* zincblende gallium phosphide (F4̄3m), P vacancy, charge +1, atom: P with 4 Ga at 2.31 to 2.39 Å, 3.9 Å from the defect: HSE06 ΔSCF on r2SCAN geometries (remark: such values missed their lab check, which had only other elements) ΔBE(P 2p) vs. defect-free bulk 0.44 eV
* α-quartz silica (P3₂21), C–P complex (C_Si–P_Si), charge +1, atom: P with 4 O at 1.47 to 1.58 Å, part of the defect: HSE06 ΔSCF on r2SCAN geometries (remark: such values missed their lab check, which had only other elements) P 2p binding energy minus that of phosphorus substituting for silicon in charge state +1 -1.80 eV
* β-silicon nitride, Mg–P complex (Mg_Si–P_Si), charge -1, atom: P with 4 N at 1.57 to 1.68 Å, part of the defect: r2SCAN ΔSCF (remark: such values missed their lab check, which had only other elements) P 2p binding energy minus that of phosphorus substituting for silicon in charge state +1 -1.42 eV, initial-state component of the P 2p XPS chemical shift, referenced to phosphorus substituting for silicon in the +1 charge state -1.45 eV, final-state contribution to the P 2p core-level shift relative to P on the Si site in charge state +1 0.03 eV
* zincblende indium phosphide, vacancy–H complex (V_In–Hᵢ), charge -2, atom: P with 1 H at 1.42 Å and 3 In at 2.56 Å, 1.4 Å from the defect: PBEsol ΔSCF on r2SCAN geometries (remark: such values missed their lab check, which had only other elements; one k-point can split like atoms by about 0.3 eV) ΔBE(P 2p) vs. defect-free bulk -0.03 eV
* wurtzite gallium nitride, As–P complex (As_N–P_N), charge +2, atom: P with 4 Ga at 2.26 to 2.48 Å and 1 As at 2.46 Å, part of the defect: PBEsol ΔSCF on r2SCAN geometries (remark: such values missed their lab check, which had only other elements; less sure, as charge may have moved towards the hole) P 2p binding energy minus that of phosphorus substituting for gallium in charge state +2 -3.83 eV
* 4H-silicon carbide (P6₃mc), P–F complex (P_C–Fᵢ), 4H polytype, charge 0, on the C site with 4 Si at 1.88 to 1.90 Å, atom: P with 4 Si at 2.10 to 2.18 Å and 1 F at 2.25 Å, part of the defect: r2SCAN ΔSCF (remark: such values missed their lab check, which had only other elements) P 2p binding energy minus that of phosphorus substituting for silicon in charge state +1 -3.56 eV, initial-state component of the P 2p XPS chemical shift, referenced to phosphorus substituting for silicon in the +1 charge state -3.46 eV, final-state contribution to the P 2p core-level shift relative to P on the Si site in charge state +1 -0.10 eV